DFT results

r2SCAN+rVV10 predicts that the reaction Si-O + HBr → Si-Br + H-O of one molecule with one Si-O bond in porous low-k organosilicate glass (SiCOH) with two methyl groups per three Si atoms (simulated as Si27C18O45H54) (cleavage of one 1.63 Å bond chosen for a low-lying product, between an attacked Si bonded to 3 O and 1 C and a leaving O bridging 2 Si at an angle of 151°) (remark: not checked against measurements; the glass is a bond-switching model) has a reactant complex energy with respect to the isolated molecule and the empty glass of -0.36 eV.

r2SCAN+rVV10 gives the reaction Si-H + CH3OH → Si-OCH3 + H2 of one molecule with one Si-H bond in hydrogenated amorphous silicon carbonitride (SiCN:H) with 39% H (modelled as Si36N22C28H54) (at one 1.49 Å bond picked for a low transition state, with the attacked Si bonded to 1 H, 2 N and 1 C, and the leaving H to 1 Si) (remark: not checked against measurements; the glass is a bond-switching model) a reactant complex energy with respect to the isolated molecule and the empty glass of -0.59 eV.